Calculated properties

| compound | symmetry | case | theory | remark | binding energy of interstitial iodine to the vacancy excluding ZPE (positive for attraction) [eV] | I–vacancy binding energy (relative to interstitial I, positive for attraction, with r2SCAN ZPE correction) [eV] |
|---|---|---|---|---|---|---|
| TaC (tantalum(IV) carbide) | Fm-3m, #225 | V_Ta–I complex, iodine with 6 C in its first coordination shell | PBEsol on rescaled r2SCAN geometries | not checked against measurements; the small cell strains the interstitial, raising its energy | 8.57 | 8.58 |